DFT results

vdW-DF2 run on VSn2PtS8 (space group P2), 2D form, 2 layers (remark: doubtful: the cells may differ in a second way, such as a distortion that only some of them made, so their differences needn't come from the stated change) finished: electronic density of states near the Fermi level (within about 0.2 eV) = 0.174 states/eV per atom
PBE+D3(BJ) run on 2H-TaS2 (space group P6_3/mmc), 2D form, 2 layers finished: electronic density of states near the Fermi level (within about 0.2 eV) = 0.748 states/eV per atom